Calculations on SrBiO3 in P2_1/c, monoclinic (+1.5% [100]/[010] shear strain) with DFT (PBEsol) yield a strain energy of 0.665 meV/atom and a τ_shear of 0.916 GPa. With DFT (PBEsol), we obtain for Ruddlesden-Popper Sr2TiO4 in I4/mmm (+3% uniaxial strain along [110]) a strain energy of 7.148 meV/atom and a tension-positive uniaxial stress of 5.764 GPa. With PET-OMAD-S (machine-learned potential), we obtain for In2AlP3 in C2/m, monoclinic ((001) plane strained biaxially by +1.5%) a strain energy of 3.867 meV/atom and an average of the two in-plane principal stresses (tension taken as positive) of 2.040 GPa. Calculations on MnPd5 in Amm2 (+1.5% uniaxial strain along [100], other dimensions held) with MACE-MPA-0 (machine-learned potential) yield a strain energy of 2.619 meV/atom and a tension-positive uniaxial stress of 3.538 GPa.